Vacancy-mediated Ir diffusion in niobium disilicide (space group P6_222) (Nb sublattice, paired with V_Nb, rich limits at the elemental references or the onset of spontaneous vacancy formation, other compounds not considered) was studied in RPBE on r2SCAN geometries (remark: the same calculation in r2SCAN missed its lab check; an upper bound; diffusion in real samples may be far faster), where its activation energy of diffusion with equilibrium vacancies (Nb-rich) equals 7.94 eV and its activation energy of diffusion with equilibrium vacancies (Si-rich) equals 6.36 eV.